Calculated properties

Compound  System  Theory  Remark  Shift of the onset of the O K-edge absorption (relative to the same atom without the defect) [eV]  Shift of the centroid of the O K-edge absorption (relative to the same atom without the defect) [eV]
amorphous InGaZnO4  O atom (neighbours Ga at 1.86 Å (which has 5 O), Ga at 1.88 Å (4 O), In at 2.31 Å (4 O), In at 2.42 Å (6 O); 3.77 Å from the defect) at an O vacancy (charge 0; the missing O was bonded to 3 In and 1 Zn; nearest metals In at 1.7 Å, Zn at 1.7 Å, In at 2.3 Å, In at 2.6 Å and Ga at 3.6 Å)  r2SCAN with half a core hole  such values missed their lab check; a learned potential made the glass  -0.13  -0.15